Fr3RbTe2O8 (P-3m1, #164) was studied in r²SCAN + SOC, where its VB spin splitting equals 0.00 meV, its VB spin-splitting coefficient α equals 0.00 eV Å, its spin-orbit-induced spin splitting in the conduction band equals 0.00 meV and its conduction-band spin-splitting coefficient α equals 0.00 eV Å.

NaBaSeF (P4/nmm, #129) was studied in r²SCAN + SOC, where its VB spin splitting equals 0.00 meV, its VB spin-splitting coefficient α equals 0.00 eV Å, its spin-orbit-induced spin splitting in the conduction band equals 0.00 meV and its conduction-band spin-splitting coefficient α equals 0.00 eV Å.